DFT results

crystal, space group, functional, enthalpy of formation [eV per atom]
GaAlIn2Se4, C2, MACE-MPA-0 (machine-learned potential), -0.6